Crystal & Case & Method & Remark & net charge on the attacked Si by Bader partitioning [e] & q_Bader(attacking H of the molecule) [e] \\
\hline
a-SiCN:H with 39 at.% H (modeled as Si36N22C28H54) & reaction Si-H + H2 → Si-H + H2 of one molecule with one Si-H bond, at one 1.48 Å bond picked as typical, with the attacked Si bonded to 1 H, 1 N and 2 C, and the leaving H to 1 Si, in the product & r²SCAN+rVV10 & the glass is a bond-switching model & 2.81 & -0.67 \\